Computed values

Zr₃Al (space group Pm3̄m, no. 221) by MS2 => enthalpy of formation -0.31 eV/atom
olivine-type Cd₂GeO₄ by vdW-DF2 => enthalpy of formation -1.50 eV/atom